Computed values

silicon (110) passivated with hydrogen except at the sites involved, reaction GeH3SiH3(g) → GeH2SiH3* + H* (dissociative adsorption) at two bonded surface atoms (bare Si and bare Si), A_cell = 1.25 nm² by HSE06-D3(BJ)//r²SCAN+rVV10 (remark: not checked against measurements) -> E(pre-reaction complex) − E(surface) − E(gas-phase reactant) -0.69 eV, product energy relative to the isolated reactants -2.71 eV
α-cristobalite SiO2(101) with 4.9 single silanols per nm², reaction O-HfI3* + H2O → O-HfI2(OH)* + HI (co-reactant's ligand exchange; following O-H* + HfI4 → O-HfI3* + HI; the grafted Hf is bonded to one O and one OH of the surface), 1.63 nm² cell by ωB97M-V//r²SCAN+rVV10 (remark: not checked against measurements) -> adsorption energy before reaction, E(adsorbed) − E(separated) -1.12 eV, energy of the separated products relative to the separated reactants 0.07 eV, reaction energy ΔE, separated reactants → adsorbed products (before desorption) -0.32 eV, desorption energy E_des (gaseous product) 0.39 eV